At the r2SCAN level, ordered Hf0.5Ti1.5SiC3 (P3m1) (+2.4% strain along the [11-20] axis, no transverse cell relaxation) (remark: doubtful) shows an electron effective mass of 0.82 m_e. At the PBEsol level, CdHgMgS3 (P3m1) shows an electron effective mass of 0.10 m_e. At the PBEsol level, LuNO2Ti (Imma) shows an electron effective mass of 0.45 m_e. According to r2SCAN, Mg2GeSiN4 (I-4) has an electron effective mass of 0.35 m_e. At the r2SCAN+D3(BJ) level, C7H8Cl2O4 (C2) (at 2 GPa) (remark: doubtful) shows an electron effective mass of 4.37 m_e. At the LDA level, CS2 (Pnma) (remark: doubtful) shows an electron effective mass of 1.43 m_e. At the r2SCAN level, SrLi2SiTe4 (I222) shows an electron effective mass of 0.33 m_e. According to r2SCAN, Cu2MnSiS3Se (Cm) has an electron effective mass of 1.73 m_e. At the rev-vdW-DF2 level, S (P3221) (at 1.5 GPa) shows an electron effective mass of 0.50 m_e. At the rMS-RPBEl level, BN2Sc (P3m1) (remark: doubtful) shows an electron effective mass of 0.28 m_e. According to SCAN, Al3As3Ga3PSb2 (Cm) (+3% [100] uniaxial strain) has an electron effective mass of 0.22 m_e. According to HSE06, AsB4P3 (R3m) has an electron effective mass of 0.30 m_e. According to r2SCAN, Na4O5Se (I4) (in the Na4TeO5 lattice) has an electron effective mass of 0.54 m_e. According to GLLB-SC, AsITe (P21/m) ((100) plane strained biaxially by +2.4%) has an electron effective mass of 0.28 m_e. At the r2SCAN level, Zn2Sn2As3P (C2) shows an electron effective mass of 0.04 m_e. According to LDA, AlBN2 (Pmm2) (under an applied pressure of 8 GPa) has an electron effective mass of 0.57 m_e. At the HSE06+D3 level, AsOF (Cc) (at 2 GPa) shows an electron effective mass of 0.76 m_e. At the r2SCAN level, C18H10Cl2O2S2 (P-1) (+0.75% uniaxial strain along [100]) shows an electron effective mass of 5.41 m_e. According to rVV10, C6H6N2O4S (Cc) (remark: doubtful) has an electron effective mass of 6.25 m_e. At the PBEsol level, AlAuO2 (Pna21) (in the AgAlO2 lattice) shows an electron effective mass of 0.73 m_e. At the r2SCAN+D3(BJ) level, Mo2S8Zr (P-3m1) shows an electron effective mass of 0.71 m_e. At the r2SCAN level, ordered Mg0.8Zn0.2Se0.2Te0.8 (Cm) ((001) plane strained biaxially by +2.25%) shows an electron effective mass of 0.19 m_e. At the rSCAN level, AlKMg2Te4 (I-42m) shows an electron effective mass of 0.21 m_e. According to r2SCAN, LaNO2Ti (I212121) ((001) plane strained biaxially by +1%) has an electron effective mass of 1.01 m_e. At the PBEsol level, Al2Ga3InN6 (R3) ((11-20) plane strained biaxially by -2%) shows an electron effective mass of 0.21 m_e. At the HSE06 level, C13H11Br2N2Sb (Cm) ((001) plane strained biaxially by +1.6%) shows an electron effective mass of 3.21 m_e. According to PBEsol, CdKNaS4Sn (I-4) (applied [100]–[001] shear of +0.75%) has an electron effective mass of 0.28 m_e. At the HSE06 level, Bi2PbS4 (R-3m) shows an electron effective mass of 0.23 m_e. According to LMBJ, CdMgO6Zn4 (P3) has an electron effective mass of 0.37 m_e. According to PBEsol, CNNaS (Pbcm) has an electron effective mass of 1.24 m_e. According to PBEsol, Hg2MgS6Zn3 (P1) has an electron effective mass of 0.14 m_e. According to rev-vdW-DF2, AlInS2Se (Cmc21) ((010) plane strained biaxially by -1.5%) has an electron effective mass of 0.22 m_e.